CsCl-type HfPd / r²SCAN / elastic modulus c11 184 GPa / elastic modulus c12 152 GPa / elastic modulus c44 41.8 GPa
Ag2HgSiSe3S in Cm, No. 8 / r2SCAN+rVV10 / elastic modulus c11 61.3 GPa / elastic modulus c12 38.5 GPa / elastic modulus c13 46.5 GPa / elastic modulus c22 61.5 GPa / elastic modulus c23 33.5 GPa / elastic modulus c33 55.2 GPa
TlZn4Sb3O12 in R3, No. 146 / r²SCAN / elastic modulus c15 10.5 GPa
MoO3 in P-1, No. 2 / r²SCAN / elastic modulus c44 39.2 GPa / elastic modulus c55 46.7 GPa / elastic modulus c66 50.8 GPa / elastic modulus c14 13.4 GPa / elastic modulus c15 15.7 GPa / elastic modulus c16 16.8 GPa
ScRhIr2B in P4/mmm, No. 123 / r²SCAN / elastic modulus c11 498 GPa / elastic modulus c12 131 GPa / elastic modulus c13 121 GPa / elastic modulus c33 444 GPa / elastic modulus c44 89.1 GPa / elastic modulus c66 107 GPa
BaAu in Pnma, No. 62 / r²SCAN / elastic modulus c11 48.3 GPa / elastic modulus c12 33.2 GPa / elastic modulus c13 18.8 GPa / elastic modulus c22 49.5 GPa / elastic modulus c23 30.7 GPa / elastic modulus c33 48.4 GPa
Pd5AgAu6 in Cmmm, No. 65 / r²SCAN / elastic modulus c11 196 GPa / elastic modulus c12 137 GPa / elastic modulus c13 150 GPa / elastic modulus c22 195 GPa / elastic modulus c23 153 GPa / elastic modulus c33 192 GPa
C8H8Br2CoN4 in I4122 / r2SCAN+rVV10 / elastic modulus c11 29.4 GPa / elastic modulus c12 9.8 GPa / elastic modulus c13 21.8 GPa / elastic modulus c33 56.6 GPa / elastic modulus c44 13.3 GPa / elastic modulus c66 8.2 GPa
La3Ga4 in Immm, No. 71 / r²SCAN / elastic modulus c44 25.4 GPa / elastic modulus c55 21.4 GPa / elastic modulus c66 53.0 GPa
Ag2Co3(P2O7)2 in P-1, No. 2 / r2SCAN+U / elastic modulus c44 25.9 GPa / elastic modulus c55 38.8 GPa / elastic modulus c66 49.4 GPa / elastic modulus c14 5.1 GPa / elastic modulus c15 -11.6 GPa / elastic modulus c16 5.1 GPa
Ba8Sr2Ca in C2/m, No. 12 / r²SCAN / elastic modulus c44 9.3 GPa / elastic modulus c55 6.9 GPa / elastic modulus c66 5.0 GPa / elastic modulus c15 -1.2 GPa / elastic modulus c25 -2.7 GPa / elastic modulus c35 4.3 GPa
Zr2IrPt in Amm2 / r²SCAN / elastic modulus c11 270 GPa / elastic modulus c12 174 GPa / elastic modulus c13 167 GPa / elastic modulus c22 184 GPa / elastic modulus c23 139 GPa / elastic modulus c33 280 GPa